With LDA, we obtain for the indium gallium aluminum nitride In2GaAlN4 (No. 6) (remark: doubtful: it includes the strain energy of another functional's geometry) an energy of mixing from Ga3AlN4 and In3AlN4 in the Pm structure of -2.063 meV/atom.